Computed values

## orthorhombic Ti2HfN in Cmmm
r2SCAN results
E_f: -1.15 eV atom⁻¹

## Sn2SeTe in Cm, on the lattice of Pb2SeTe
B3LYP results
computed electronic band gap: 1.31 eV

## orthorhombic Al3Rh5 in Cmmm, +2% biaxial strain in the (010) plane, other dimensions held
r²SCAN+SOC results
electronic DOS in a window of about ±0.2 eV centered on the Fermi energy: 0.584 states/eV per atom

## monoclinic GaBr2I in C2/m
HSE06+D3(BJ) results
computed lowest direct bandgap: 3.842 eV

## Sr2Ga2Bi in Cmmm, +3% biaxial strain in the (001) plane, other dimensions held
r²SCAN+SOC results
electronic DOS in a window of about ±0.2 eV centered on the Fermi energy: 0.525 states/eV per atom
elastic strain energy: 14.16 meV/atom
mean in-plane stress σ_∥ (positive = tensile): 2.478 GPa

## hexagonal uranium monoarsenide (UAs) in P63/mmc, started as wurtzite
PBEsol results
E_f: -0.01 eV atom⁻¹
measured: UAs (Fm-3m): formation enthalpy = -234.3 kJ/mol, or -1.2142 eV/atom (298 K)

## rhombohedral Cs3SbF6 in R3
HSE06 results
computed electronic band gap: 5.76 eV

## orthorhombic PbNa2I4 in Imma
PBEsol results
electron effective mass: 0.18 mₑ

## Hf4InBi in Cmmm
PBEsol results
V/N: 21.7 A^3/atom

## orthorhombic monochlorogermane (GeH3Cl) in Cmc21, -1% biaxial strain in the (001) plane
PET-OMat-S+D3(BJ) (machine-learned potential) results
V/N: 15.6 A^3/atom

## VNiSi in Pnma
SOGGA results
V/N: 11.8 A^3/atom

## hexagonal NiInCo4 in P-6m2
r²SCAN+rVV10 results
E_f: 0.29 eV atom⁻¹

## trigonal In2SSe2 in P-3m1
HSE06+D3(BJ) results
computed electronic band gap: 0.89 eV

## tetragonal Ti3Ba4O10 in I4/mmm, on the lattice of Ba4Ge3O10
HSE06 results
computed electronic band gap: 3.29 eV

## trigonal Al4Cu5Pt in P3m1
EAM (force field) results
G_VRH: 25.71 GPa
E_VRH: 70.32 GPa
elastic stiffness coefficient c11: 133.5 GPa
elastic stiffness coefficient c12: 87.68 GPa
elastic stiffness coefficient c13: 56.85 GPa
elastic stiffness coefficient c33: 130.5 GPa

## A15 SnTa3, +1% uniaxial strain along [111]
r2SCAN results
electronic DOS in a window of about ±0.2 eV centered on the Fermi energy: 1.052 states/eV per atom
elastic strain energy: 0.577 meV/atom
applied uniaxial stress (σ > 0 for tension): 0.868 GPa

## tetragonal AuOs2Y3 in P4/mmm
PET-OMat-S (machine-learned potential) results
V/N: 21.0 A^3/atom

## cubic CuCo4Ti in F-43m, on the lattice of TiCo4Pt
revTPSS results
remark: doubtful
net magnetization: 0.81 μB per atom

## ZrMnGe in I4/mmm
MACE-MPA-0 (machine-learned potential) results
elastic stiffness coefficient c44: 59.98 GPa
VRH Poisson's ratio: 0.249
longitudinal acoustic velocity (polycrystalline average): 5.259 km/s
v_t (polycrystal): 3.042 km/s
θ_D from the mean sound velocity: 392.4 K

## tetragonal RhRb2CsO4 in I-4m2, -1% uniaxial strain along [001]
HSE06 results
average Poisson strain: 0.169 %

## hexagonal CrZr6As2 in P-62m, at 5 GPa
LDA results
electronic DOS in a window of about ±0.2 eV centered on the Fermi energy: 0.830 states/eV per atom

## monoclinic C4H10N2S4 in P21/c
r²SCAN+D3(BJ) results
electron effective mass: 1.33 mₑ

## tetragonal VNa2CsO4 in I-42m
PBEsol results
V/N: 16.6 A^3/atom

## trigonal Mg6Cd2S5Te3 in P3m1, +1% biaxial strain in the (0001) plane
PBEsol results
V/N: 27.0 A^3/atom